| Compound | Case | Functional | Isotropic ¹³C hyperfine coupling a [MHz] | Axial ¹³C hyperfine coupling b (A∥ = a + 2b) [MHz] | Net spin on the atom (in its Voronoi cell) [electrons] |
|---|---|---|---|---|---|
| 4H-SiC | platinum replacing silicon (PtSi), 4H polytype, charge -1, spin 3/2, on the hexagonal site of Si, about C3v symmetry, nucleus: C with 4 Si at 1.87 to 1.89 Å, 4.77 Å from the atom with the most spin, mean of 9 alike | DD-PBE0 on HSE06 geometries | 5.89 | 1.05 | 0.028 |